HSE06 on r2SCAN geometries predicts that a Ga atom (neighbours O at 1.93, 1.96, 2.04 and 2.08 Å; H at 1.57 Å; nearest metal Ga at 2.98 Å; 1.57 Å from the defect) at an O vacancy holding two H (charge +2; as one H on metal and a hydroxyl; the missing O was bonded to 3 Ga; nearest metals Ga at 1.8 Å, Ga at 2.3 Å, Ga at 2.7 Å, Ga at 3.0 Å and Ga at 3.0 Å) in amorphous In-Ga mixed oxide with a molar In-to-Ga ratio of 1:2 (remark: such values missed their lab check; a learned potential made the glass) has a NQCC C_Q for Ga-71 of -28.6 MHz and an asymmetry parameter η of the electric field gradient tensor of 0.44.